We ran DFT (PBEsol) on FeMnPtTi [F-43m, no. 216] and found that its density of states within about 0.2 eV of the Fermi level is 0.471 states/eV per atom, its mean Fermi velocity is 3.001 10⁵ m/s, its spin polarisation near the Fermi level is 42.75 %, its shear modulus (Hill average) is 58.89 GPa, its Young's modulus (Hill average) is 160.8 GPa and its elastic constant C11 is 237.7 GPa. When a (010) slab of AlBa2PSi [P21/m, no. 11] (13.0 Å film) is calculated with optPBE-vdW (remark: doubtful: it includes the strain energy of another functional's geometry), the surface energy is 0.80 J/m2. We ran r2SCAN+rVV10 on a sheet of ZnMoF6 and found that its ionization potential is 6.57 eV. We ran HSE06+D3(BJ) on InSb3S2Te4 [P1] and found that its calculated band gap is 0.64 eV.